Na2Mg2Fe2(SO4)3(SeO4)3 in R3, No. 146 by r²SCAN+U → E above hull 5 meV atom⁻¹, crystal density 3.17 g/cm^3
Nb12In3Si in Pmmm by r²SCAN → volume-specific absorption cross-section σ_abs/V of a small sphere in H₂O (400–700 nm) 11 μm²/μm³, volume-specific absorption cross-section σ_abs/V of a small sphere in H₂O (700–1350 nm) 4.6 μm²/μm³
Cu2MoBr6 in C2/m, No. 12 by HSE06 → max abs(m) in Mo atomic spheres 2.25 Bohr magnetons, max abs(m) in Cu atomic spheres 0.54 Bohr magnetons
Ba4CuAg3 in Pmm2 by r²SCAN → atomic volume 35.5 Å³/atom